First-principles data

| crystal | method | remark | reaction energy (each species adsorbed separately) [eV] |
|---|---|---|---|
| the reaction AlH3* → AlH2* + H* on Al/Rh-terminated RhAl(110) | rev-vdW-DF2 | this method puts whole depositions too far uphill | -0.12 |